We ran r2SCAN + spin-orbit coupling on conduction electrons in trigonal BaBPO5 [P3221] and found that its Seebeck coefficient at 600 K (doping 1e+18 per cm³) is -493 μV/K, its Seebeck coefficient at 600 K (doping 1e+19 per cm³) is -297 μV/K and its Seebeck coefficient at 600 K (doping 1e+20 per cm³) is -123 μV/K.

When electrons in V2O5 [Cmcm] is calculated with r2SCAN + spin-orbit coupling, the Seebeck coefficient at 600 K (doping 1e+18 per cm³) is -759 μV/K, the Seebeck coefficient at 600 K (doping 1e+19 per cm³) is -561 μV/K, the Seebeck coefficient at 600 K (doping 1e+20 per cm³) is -363 μV/K and the Seebeck coefficient at 600 K (doping 1e+21 per cm³) is -168 μV/K.